Calculated properties

crystal; symmetry; functional; C44 [GPa]
Sc2Al3GaN6; P4mm; SevenNet-0 (machine-learned potential); 166.6